Computed values

| crystal | system | theory | remark | initial-state Zn 1s core-level binding energy shift relative to the Zn average in the defect-free film [eV] |
|---|---|---|---|---|
| amorphous In-Ga-Zn oxide (In:Ga:Zn = 5:1:6) | Zn atom (neighbours O at 1.89, 1.94, 2.02 and 2.08 Å; nearest metal In at 2.90 Å), defect-free, quenched sample 6 | r2SCAN | not checked against measurements; a learned potential made the glass | 0.12 |